Formula & System & Method & Remark & Net spin on all the C atoms [electrons] & Net spin on all the O atoms [electrons] & Net spin on all the Si atoms [electrons] \\
\hline
3C-SiC & point defect O$_{C}$, 3C, charge state +1, S = 1/2, approximately T$_d$ symmetry & DFT-HSE06 & the cell is far too small for this state & 0.20 & 0.02 & 0.78 \\